formula	case	method	defect Huang-Rhys factor S
2H-AlN	substitutional Be impurity at the Al site (BeAl)	the study of a defect (r²SCAN, along one configuration coordinate)	17.5